| Compound | Space group | Case | Functional | Remark | Fermi contact hyperfine parameter a of ¹¹⁵In [MHz] | ¹¹⁵In dipolar hyperfine coupling T (A∥ = A$_{iso}$ + 2T) [MHz] |
|---|---|---|---|---|---|---|
| bixbyite In$_{2}$O$_{3}$ | #206 | oxygen vacancy defect, charge +1, spin 1/2, about C1 symmetry, nucleus: In with 6 O at 2.12 to 2.23 Å, 6.75 Å from the atom with the most spin | DD-PBE0 on HSE06 geometries | probably depends on the cell's size; the isotropic part lacks core polarization | 155 | 1.25 |
| InGaZnO4 | P2/m | vacancy of O next to a vacancy of Zn, Ga and Zn ordered in rows, charge +1, spin 1/2, on the O site with 2 Ga and 2 Zn at a mean 1.99 Å, about C1 symmetry, nucleus: In with 6 O at 2.13 to 2.21 Å, 2.21 Å from the atom with the most spin | r²SCAN on HSE06 geometries | the isotropic part lacks core polarization | -126 | -1.55 |